Crystal, Space group, Case, Functional, Remark, Result
rutile SnO2, P42/mnm, "Hg on Sn's site, net spin 2 μB at charge 0 and 1 μB at charge -1", HSE06, -, mass-weighted displacement ΔQ between the charge states (0/-1) 1.55 amu^½ Å; largest displacement of an atom between the charge states (0/-1) 0.15 Å
GaSb, F-43m, "Cu interstitial at the Ga-core 90° Shockley partial dislocation, Burgers vector 1/6⟨112⟩, line along ⟨110⟩, glide plane (111), core structure: glide set, with the double-period reconstruction, one defect per 17.3 Å of line", HSE06 on r2SCAN geometries, "the same calculation in r2SCAN missed its lab check in Si; includes the potential of a charged line, which depends on the cell; an electronic state is unsure", "binding energy to the dislocation (positive if they attract, charge +1) 0.73 eV"
Ta, P42/mnm, "interstitial B atom, lowest-energy site, B coordinated by 7 Ta, B from B2H6 with H2 released", r2SCAN, this method missed its lab check on heats of solution, solution energy (without zero-point energy) -0.30 eV; solution energy (with zero-point energy) -0.64 eV
surface step SiH3CH3* → CH3* + SiH3* on Si-terminated tetragonal MoSi2(112) with a preadsorbed I coverage of 5.6 nm⁻², -, 1.24 nm² of surface per periodic cell, RPBE//rev-vdW-DF2, "the barrier may be far too high, as the path may not begin at the reactant's lowest pose; the surface itself rearranges; the layer rearranges into a higher form than its reference, and a lower one may exist; the search may have missed a lower arrangement of the layer; the clean surface was searched harder than the layer; it binds differently on the clean surface", "energy of the transition state less that on the clean surface, both relative to the gas 1.86 eV"
TiSi2, Cmcm, "C49, axes ordered a < c < b, (001)[100] shear, other stress components relaxed", r2SCAN, -, strain normal to the plane (at 1.4% shear strain) 0.0 %; strain normal to the plane (at 3.5% shear strain) 0.2 %; strain normal to the plane (at 7% shear strain) 0.6 %; strain normal to the plane (at 10.5% shear strain) 1.4 %; strain normal to the plane (at 14% shear strain) 2.4 %
gaseous Al(SiCl3)Cl2, -, name: dichloro(trichlorosilyl)aluminium, G0W0@ωB97X-D3(BJ)//ωB97X-D3(BJ), not checked against measurements, "binding energy of occupied level 2 (counted from the highest, with levels of like energy grouped) 12.1 eV; binding energy of occupied level 3 (counted from the highest, with levels of like energy grouped) 12.5 eV; binding energy of occupied level 4 (counted from the highest, with levels of like energy grouped) 13.0 eV; binding energy of occupied level 5 (counted from the highest, with levels of like energy grouped) 13.9 eV; binding energy of occupied level 6 (counted from the highest, with levels of like energy grouped) 14.2 eV; binding energy of occupied level 7 (counted from the highest, with levels of like energy grouped) 14.9 eV"
the reaction Rh(acac)3* → Rh(CH3C(O)CHC(CH2)O)(acac)2* + H* on Rh(211) precovered with 1.1 acac per nm², -, "1.78 nm² cell, acac: acetylacetonate", r2SCAN+rVV10//rev-vdW-DF2, "the same calculation in rev-vdW-DF2 missed its lab check on clean surfaces' barriers; the barrier may be too high, as the path starts above the reactants' lowest state; any barrier to entering the layer is left out; the slab's lower magnetic state isn't used", energy of the transition state relative to the gas-phase reactant -2.84 eV
θ-Al2O3, -, "N atom occupying an O lattice site paired with an Al monovacancy, charge 0, spin 1, on the Al site with 4 O at a mean 1.77 Å and the O site with 3 Al at a mean 1.83 Å, about Cs symmetry, nucleus: N with 1 O at 1.27 Å and 1 Al at 2.30 Å, part of the defect and with the most spin", HSE06, -, principal ¹⁴N hyperfine value (smallest in size) -9.03 MHz; principal ¹⁴N hyperfine value (middle in size) 52.0 MHz; principal ¹⁴N hyperfine value (largest in size) 55.3 MHz; core-polarization part of the isotropic ¹⁴N hyperfine coupling -39.7 MHz
silicon monovacancy near the interface of Si3N4 with the (111) face of silicon, -, "1.7 Å from interface 1 into the Si, bonded to 4 Si atoms", r2SCAN, one site in one model; the defect moves or rebonds away from this site; the same calculation in HSE06 missed its lab check, effective correlation energy U (charge +1) -0.68 eV; effective correlation energy U (charge 0) 2.83 eV; effective correlation energy U (charge -1) -1.04 eV
O vacancy with added H and F near the interface of SiO2 on Si0.75Ge0.25(001) strained to Si, -, 0.3 angstroms inside the Si0.75Ge0.25 from interface 1, HSE06, one site in one model; this method missed its lab check, isotropic Ge-73 hyperfine coupling of the atom with the most spin (charge state +1) -25.9 MHz
bare monoclinic ZrO2(-111), -, "surface Zr atom (bonded to 6 O, and to O of the adsorbate; 0.8 Å below the adsorbate-free surface's top heavy atom) beside adsorbed atomic O, coverage 0.75 per nm²", r2SCAN ΔSCF on r2SCAN+rVV10 geometries, "its lab check passed, but had no case like this; its calibration, in a metal, may not carry over; less sure for a transition metal in a compound", "core-level Zr 3d5/2 binding energy (from the vacuum level of the adsorbate-free surface, calibrated to one measured line) 186.62 eV"
decomposition of chemisorbed or physisorbed HfF2 to surface-bound HfF and F on Hf/N-terminated HfN(100), -, -, r2SCAN+rVV10//rev-vdW-DF2, this method puts whole depositions too far uphill, reaction energy (each species adsorbed separately) 0.89 eV
surface reaction CH3NCH* → CH3N* + CH* on θ-phase CuAl2(101) (Al/Cu termination), -, -, harmonic transition-state theory on rev-vdW-DF2, "this method missed its lab check on barriers; a lower path, on which other bonds change too, may exist", log10 of the forward rate constant in s⁻¹ (200 °C) -3.8; log10 of the forward rate constant in s⁻¹ (300 °C) -0.9; log10 of the forward rate constant in s⁻¹ (400 °C) 1.2
reaction Ir(CO)* → Ir* + CO* on Al/Ir-terminated IrAl(110) precovered with 6.8 Al(CH3) per nm², -, 1.02 nm² of surface per periodic cell, rev-vdW-DF2, "the barrier may be too high, as the path starts above the reactants' lowest state", Ir-C distance in the transition state (breaking bond) 2.54 Å; magnitude of the transition state's imaginary frequency (rigid slab) 74 cm-1; net Bader charge on the adsorbate in the transition state -3.11 e; zero-point correction to the forward barrier -0.04 eV
HfB2, P6/mmm, "Sc solute, chemical potentials bounded by the elemental phases or spontaneous vacancy formation, competing compounds not considered", RPBE on r2SCAN geometries, the same calculation in r2SCAN missed its lab check; may not be converged with the cell's size; this route is in doubt, "equilibrium activation energy of diffusion by Hf vacancies, from its most stable site (Hf-rich) 10.70 eV; equilibrium activation energy of diffusion by Hf vacancies, from its most stable site (B-rich) 7.77 eV"
CHC_ad on the NiSi(111) facet terminated by both Ni and Si and already bearing O adatoms at an areal density of 13.0 nm⁻², -, 1.16 nm² of surface per periodic cell, rev-vdW-DF2, the surface itself rearranges; the layer rearranges into a lower form than its reference; the layer has a lower arrangement that the search missed; may include a further rebuilding of the surface, shortest bond from adsorbate C to surface Si 1.85 Å; shortest bond from adsorbate C to surface Ni 2.12 Å; C-C bond length within the adsorbate 1.42 Å; C-H bond length within the adsorbate 1.11 Å